Pd2Te3 (space group P-3m1) by PBEsol => formation energy -0.4 eV/atom
RbLiHgF6(11-20) (space group P312, no. 149), 10.8 Å thin film by MS0 => electron affinity 7.7 eV
Mg2Au4CuSn (space group R-3m), neutral Mg vacancy, 32-atom cell, from the pure elements by PBEsol => formation energy 1.1 eV
Cu2ZnI4(101) (space group I-42m, no. 121), 15.9 Å thin film by sX-LDA => electron affinity 3.3 eV